[GGA-PBEsol] orthorhombic InGa₂P₃ (Pmm2): formation enthalpy = -0.32 eV atom⁻¹
[LDA] tetragonal SrCa₂Cd (P4mm): formation enthalpy = -0.18 eV atom⁻¹